Computed values

Q: What does PBE+D3(BJ) give for a neutral Vac_Se center (site 5 of 7) in Mo4Se7Te (P3m1) (supercell size: 36 atoms, reference: pure elements)?
A: The E_form is 3.1 eV.

Q: What does PBE+D3 give for a neutral Cd vacancy in fluorite CdF2 (Fm-3m) (24-atom cell, Cd-rich)?
A: The E_form is 8.2 eV.

Task: estimate the SevenNet-l3i5 (machine-learned potential) result for a neutral Vac_N center (site 2 of 2) in β-germanium(IV) nitride (P63/m) (28-atom supercell, N-rich conditions).
Answer: E_form 1.8 eV

Q: What does rev-vdW-DF2 give for a neutral In_Mg center in MgZrInC (P-6m2) (supercell size: 32 atoms, reference: pure elements) (remark: doubtful: it includes the strain energy of another functional's geometry)?
A: The E_form is 0.8 eV.

Task: estimate the PBEsol result for a neutral Sb vacancy in AlSb (F-43m) (32-atom cell, Sb-rich) (remark: doubtful: it includes the strain energy of another functional's geometry).
Answer: E_form 3.9 eV

Q: What does PET-OMat-S+D3(BJ) (machine-learned potential) give for a neutral Vac_I center in CsCl-type cesium iodide (Pm-3m) (32-atom supercell, Cs-rich conditions)?
A: The E_form is 0.1 eV.

Q: What does PBEsol give for a neutral Vac_Br center in vacancy-ordered double perovskite cesium tin(IV) bromide (supercell size: 36 atoms, reference: pure elements)?
A: The E_form is 1.6 eV.

Q: What does r²SCAN+rVV10 give for a neutral Vac_Pt center (next to 1 S and 5 Se) in Pt3S2Se4 (C2/m) (supercell size: 27 atoms, reference: pure elements) (remark: doubtful: the cell, or its vacuum, may be too small for this result)?
A: The E_form is 3.0 eV.

Q: What does PBEsol give for a neutral Vac_Nb center (7-fold site) in Nb5Se4 (I4/m) (27-atom supercell, Se-rich conditions)?
A: The E_form is -1.0 eV.

Q: What does PBE+D3(BJ) give for a neutral P_Al center in InAlPSb (Pmm2) (supercell size: 32 atoms, reference: pure elements) (remark: doubtful)?
A: The E_form is 1.9 eV.

Q: What does LDA give for a neutral Pt_V center in VPt2Si3 (Pmc21) (supercell size: 24 atoms, reference: pure elements)?
A: The E_form is 0.8 eV.

Q: What does PBEsol give for a neutral Ru-on-Al antisite in NbRu2Al (Fm-3m) (32-atom cell, from the pure elements) (remark: doubtful: it includes the strain energy of another functional's geometry)?
A: The E_form is 3.3 eV.